DFT results

We ran LDA on MgPd<sub>2</sub>Ag (space group C2/m) and found that its DOS within ~0.4 eV of E<sub>F</sub> is 0.343 states/eV per atom.